{"formula": "bare NiAl(110) surface", "case": "ordered monolayer of the carboxylic acid C8H8O2 (R-COOH → RCOO* + ½ H2, R = benzyl)", "xc": "r2SCAN+rVV10 on rev-vdW-DF2 geometries", "remark": "not checked against measurements; a small difference, which magnifies errors", "reaction energy ΔE_r per molecule inserted into the monolayer (from 3.46 to 4.33 molecules/nm², negative if downhill) [eV]": -1.7}
{"formula": "bare Pt(111) substrate", "case": "ordered monolayer of the phosphonic acid C6H7O3P (R-PO(OH)2 → RPO3H* + ½ H2, R = phenyl)", "xc": "BEEF-vdW on rev-vdW-DF2 geometries", "remark": "not checked against measurements; a small difference, which magnifies errors; at one density or more, includes a rearrangement of the surface", "reaction energy ΔE_r per molecule inserted into the monolayer (from 4.28 to 5.00 molecules/nm², negative if downhill) [eV]": 0.3}
{"formula": "bare rutile SnO2(110)", "case": "ordered monolayer of the carboxylic acid C13H26O2 (R-COOH → RCOO* + H*, R = dodecyl, H* on a surface anion)", "xc": "optB88-vdW on rev-vdW-DF2 geometries", "remark": "not checked against measurements; sensitive to the slab's thickness; a small difference, which magnifies errors", "reaction energy ΔE_r per molecule inserted into the monolayer (from 2.33 to 3.11 molecules/nm², negative if downhill) [eV]": -3.3}
{"formula": "bare Co(0001) substrate", "case": "ordered monolayer of the thiol C18H38S (R-SH → RS* + ½ H2, R = octadecyl)", "xc": "r2SCAN+rVV10 on rev-vdW-DF2 geometries", "remark": "not checked against measurements; a small difference, which magnifies errors", "reaction energy ΔE_r per molecule inserted into the monolayer (from 3.81 to 4.76 molecules/nm², negative if downhill) [eV]": -3.1, "reaction energy ΔE_r per molecule inserted into the monolayer (from 4.76 to 5.44 molecules/nm², negative if downhill) [eV]": -3.1}
{"formula": "bare tetragonal SrTiO3(001), SrO-ended", "case": "ordered monolayer of the thiol C10H5F17S (R-SH → RS* + H*, R = 1H,1H,2H,2H-perfluorodecyl, H* on a surface anion)", "xc": "rev-vdW-DF2", "remark": "not checked against measurements; a small difference, which magnifies errors", "reaction energy ΔE_r per molecule inserted into the monolayer (from 1.65 to 2.20 molecules/nm², negative if downhill) [eV]": -1.9, "reaction energy ΔE_r per molecule inserted into the monolayer (from 2.20 to 3.30 molecules/nm², negative if downhill) [eV]": -1.3}
{"formula": "bare Ag(111) substrate", "case": "ordered monolayer of the phosphonic acid C10H6F17O3P (R-PO(OH)2 → RPO3* + H2, R = 1H,1H,2H,2H-perfluorodecyl)", "xc": "rev-vdW-DF2", "remark": "not checked against measurements; a small difference, which magnifies errors", "reaction energy ΔE_r per molecule inserted into the monolayer (from 2.32 to 2.78 molecules/nm², negative if downhill) [eV]": -0.8, "reaction energy ΔE_r per molecule inserted into the monolayer (from 2.78 to 3.47 molecules/nm², negative if downhill) [eV]": -0.6}